First-principles data

- NiSeO4·H2O [C2/c]: r²SCAN+U principal component of the electric field gradient at the nickel site 3.24 ×10²¹ V/m², (V_xx − V_yy)/V_zz at the Ni site 0.19, modulus of the nickel nuclear quadrupole coupling e²Qq/h 12.7 MHz, Ni NQR frequency ν_NQR (highest line) 6.38 MHz, principal component of the electric field gradient at the hydrogen site 2.98 ×10²¹ V/m², (V_xx − V_yy)/V_zz at the H site 0.08
- NiYSiC [P4/nmm]: r²SCAN DOS at the Fermi level 0.36 per eV per atom
- Pt6VTi [P4/mmm]: r²SCAN magnetic moment at the Ti site 0.07 Bohr magnetons, magnetic moment at the V site 1.76 Bohr magnetons
- BaLaTe2 [R-3m]: r²SCAN+rVV10 DOS(E_F) (with SOC) 0.51 per eV per atom